DFT (r2SCAN) gives a (1 1 0) slab of molybdenum arsenide (Mo<sub>5</sub>As<sub>4</sub>) [I4/m] (film 20.3 angstroms in thickness) a N(E) within ~0.2 eV of E<sub>F</sub> of 0.465 states/eV per atom.
DFT (PBEsol) predicts that neutral Ge<sub>i</sub> in ordered Si<sub>0.5</sub>Ge<sub>0.5</sub> [P2<sub>1</sub>/m] (biaxial ε<sub>∥</sub> = +2% in (001) ({110} in cubic indices), 64 atoms/cell, Ge-rich chemical potentials) (remark: doubtful) has an energy of formation of 3.07 eV.